Calculated properties

| Formula | Space group | Method | Remark | PbNbO3–PbZrO3 mixing energy (Pm-3m endmembers as reference) [meV per atom] |
|---|---|---|---|---|
| Pb2ZrNbO6 | Fm-3m | MACE-MPA-0 (machine-learned potential) | doubtful: the cell and its end members may not have kept one structure | -5.220 |